First-principles data

formula  case  method  remark  result
anatase TiO2 supercell of 8 formula units with 2 Al and 1 Mo substituting for Ti  stress-free Cm phase, most stable arrangement tested, ideal anatase frame with a ≤ b  DFT-LDA  not checked against measurements; includes local shifts around the defects  avg. Ti polar shift ∥ a 0.000 Å; average polar displacement of Ti along b 0.015 Å; polar displacement parallel to c averaged over titanium sites 0.031 Å; ionic dipole moment per unit volume from formal charges 1.8 μC cm⁻²
SrTiO3 with the perovskite structure  (110) film clamped to the lattice of SrNbO3, space group Cc, pseudocubic axes a ≤ b  r²SCAN+rVV10  not checked against measurements; omits the quantum motion that keeps real SrTiO3 non-polar  avg. Ti polar shift ∥ a 0.083 Å; average polar displacement of Ti along b 0.083 Å; polar displacement parallel to c averaged over titanium sites 0.140 Å